{"formula": "WCs2ClBr5", "sg": "I4mm, tetragonal", "case": "W_i^{0}, calculated in a cell of 36 atoms", "xc": "PBEsol", "density of states within about 0.4 eV of the Fermi level [states/eV per atom]": 0.736}
{"formula": "Al6CuLa2Si4", "sg": "R-3m, rhombohedral", "case": "Ca_La, 1 of 8 replaced", "xc": "SG4", "density of states within about 0.4 eV of the Fermi level [states/eV per atom]": 0.287}
{"formula": "α-tungsten diphosphide", "case": "Cu_i^{0}, calculated in a cell of 36 atoms", "xc": "r2SCAN+SOC", "remark": "doubtful: the average over energy may be far from the value at the Fermi level itself, and can even change the other way", "density of states within about 0.4 eV of the Fermi level [states/eV per atom]": 0.270}
{"formula": "Al9Cu4Pt2", "sg": "R3, rhombohedral", "case": "V_Al^{0} (site 5 of 5), calculated in a cell of 30 atoms", "xc": "optB88-vdW", "density of states within about 0.4 eV of the Fermi level [states/eV per atom]": 0.201}
{"formula": "RuSr2LiO6", "sg": "P2_1/c, monoclinic", "xc": "r²SCAN", "density of states within about 0.4 eV of the Fermi level [states/eV per atom]": 0.338, "spin polarisation near the Fermi level [%]": 74.51, "largest spin moment on one atom [μB]": 0.617}
{"formula": "Bi2Ni3Se2", "sg": "C2/m, monoclinic", "case": "Se_Bi^{0} (site 1 of 2), calculated in a cell of 28 atoms", "xc": "LDA", "density of states within about 0.4 eV of the Fermi level [states/eV per atom]": 0.444}
{"formula": "AlCr", "sg": "Imma, orthorhombic", "case": "Al_Cr^{0}, calculated in a cell of 36 atoms", "xc": "v2-sregTM", "remark": "doubtful", "density of states within about 0.4 eV of the Fermi level [states/eV per atom]": 0.602, "spin polarisation near the Fermi level [%]": -5.00, "net spin moment of the cell [μB]": 1.096, "largest spin moment on one atom [μB]": 1.504}
{"formula": "Bi5PbSnBa4", "sg": "Pm, monoclinic", "xc": "HSE06", "density of states within about 0.4 eV of the Fermi level [states/eV per atom]": 0.378}
{"formula": "HfLaP2", "sg": "R-3m, rhombohedral", "case": "P_i^{0}, calculated in a cell of 28 atoms", "xc": "PBEsol", "density of states within about 0.4 eV of the Fermi level [states/eV per atom]": 0.365}
{"formula": "Zr2Hf3S8Te2", "sg": "Cm, monoclinic", "xc": "rVV10", "density of states within about 0.4 eV of the Fermi level [states/eV per atom]": 0.189}
{"formula": "InZnGeAs3", "sg": "Cm, monoclinic", "case": "Cu_Zn, 1 of 6 replaced", "xc": "optPBE-vdW", "density of states within about 0.4 eV of the Fermi level [states/eV per atom]": 0.154}
{"formula": "Al5Pd6", "sg": "C2/m, monoclinic", "case": "Cd_Pd (13-fold site), 1 of 18 replaced", "xc": "HSE06", "remark": "doubtful: a label or description may not fit the structure that was computed", "density of states within about 0.4 eV of the Fermi level [states/eV per atom]": 0.306}
{"formula": "Pd8AuIn2", "sg": "Immm", "xc": "PBEsol", "density of states within about 0.4 eV of the Fermi level [states/eV per atom]": 0.674}
{"formula": "Ta2Se", "sg": "P4/nmm, tetragonal", "case": "W_Ta (14-fold site), 1 of 16 replaced", "xc": "r²SCAN", "density of states within about 0.4 eV of the Fermi level [states/eV per atom]": 0.565}
{"formula": "Cu3Au-type Pt3Ti", "case": "Sn_Ti, x_Sn = 12.5%", "xc": "PBEsol", "density of states within about 0.4 eV of the Fermi level [states/eV per atom]": 0.662}
{"formula": "Ga4PtIr3Sr2", "sg": "P-4m2, tetragonal", "xc": "optB88-vdW", "density of states within about 0.4 eV of the Fermi level [states/eV per atom]": 0.380}
{"formula": "CaLa4Se5", "sg": "I4/m", "case": "neutral C interstitial, 30-atom cell", "xc": "GAM", "density of states within about 0.4 eV of the Fermi level [states/eV per atom]": 1.030}
{"formula": "Co9NbTaTi", "sg": "Amm2, orthorhombic", "xc": "rMS-RPBEl", "density of states within about 0.4 eV of the Fermi level [states/eV per atom]": 0.807}
{"formula": "AlMoW2", "sg": "Ama2, orthorhombic", "case": "Fe_Mo, 1 of 8 replaced", "xc": "r2SCAN+rVV10", "density of states within about 0.4 eV of the Fermi level [states/eV per atom]": 0.451}
{"formula": "RuLa3", "sg": "Pnma, orthorhombic", "case": "Pt_Ru, 1 of 8 replaced", "xc": "PBEsol", "density of states within about 0.4 eV of the Fermi level [states/eV per atom]": 1.149}
{"formula": "PdPtRhNb", "sg": "I-4m2, tetragonal", "xc": "r²SCAN", "density of states within about 0.4 eV of the Fermi level [states/eV per atom]": 0.637}
{"formula": "HfY2CaP4", "sg": "P2/m, monoclinic", "xc": "HSE03", "density of states within about 0.4 eV of the Fermi level [states/eV per atom]": 0.107}
{"formula": "SnZn5Ca6", "sg": "Immm, orthorhombic", "xc": "HSE06", "density of states within about 0.4 eV of the Fermi level [states/eV per atom]": 0.466}
{"formula": "Ga4Ag2PdBa", "sg": "R-3m, rhombohedral", "case": "Cu_Pd, 1 of 4 replaced", "xc": "r²SCAN", "density of states within about 0.4 eV of the Fermi level [states/eV per atom]": 0.378}